Simulation summary

HSE06 gives the point defect V_F in trigonal BaInGaF₆ [P3m1] (3d position, fractional coordinates 0.51, 0.49, 0.9) an E(1−/1+) - E_VBM of 2.51 eV and an E_CBM - E(1−/1+) of 2.30 eV.
r²SCAN gives the (100) surface of NiPdGe [P4/nmm] (ending in NiPdGe over NiPdGe) a surface energy per unit area of 1.6 J m-2.
HSE06 gives the point defect Cl_O in cubic In₃GaO₆ [Ia3̄] (remark: further charges may be stable) an E(0/1+) - E_VBM of 2.72 eV and an E_CBM - E(0/1+) of 0.02 eV.
r²SCAN with HSE06 band edges predicts that the point defect As_N in orthorhombic Mg₂AsN₃ [Cmc2₁] (8b site (0.15, 0.19, 0.41)) (remark: further charges may be stable) has an E(2−/0) - E_VBM of 3.78 eV and an E_CBM - E(2−/0) of 0.32 eV.
HSE06 predicts that the point defect V_Ba in orthorhombic BaNdGaO₄ [P2₁2₁2₁] (remark: further charges may be stable; 4f levels left out) has an E(0/2+) - E_VBM of 0.46 eV, an E_CBM - E(0/2+) of 5.02 eV, an E(2−/0) - E_VBM of 1.29 eV and an E_CBM - E(2−/0) of 4.18 eV.
r²SCAN with HSE06 band edges predicts that S vacancy in Ag2MgSnS4 [I-4] (in the growth that favours it most) (remark: further charges may be stable) has a defect formation energy at mid-gap of 1.65 eV.
DD-RSH-CAM predicts that the point defect V_O in monoclinic CaGeSiO₅ [C2/c] (Wyckoff site 8f, x = 0.19, y = 0.43, z = 0.91) has an E(0/2+) - E_VBM of 5.19 eV, an E_CBM - E(0/2+) of 2.49 eV, an E(1−/0) - E_VBM of 6.83 eV, an E_CBM - E(1−/0) of 0.86 eV, an E(2−/1−) - E_VBM of 7.07 eV and an E_CBM - E(2−/1−) of 0.61 eV.
r²SCAN gives the (0001) surface of BaMg(CO3)2 [R-3m] (ending in half a plane of Ba over CO3) a surface energy per unit area of 0.7 J m-2.